- AlAg3Au4 in P4/mmm, tetragonal, neutral vacancy on the Ag sublattice (VAg) (site 1 of 2), 32-atom simulation cell: r2SCAN meta-GGA average outward displacement of the defect's nearest neighbors -0.049 Å, maximum atomic displacement in the host lattice 0.074 Å